Calculated properties

Crystal & Symmetry & Functional & avg. distance from Ca to its 8 NNs [Å] & avg. distance from Sr to its 8 NNs [Å] \\
\hline
Sr3Ca3Ag4Zn2 & C2/m & r2SCAN & 3.280 & 3.280 \\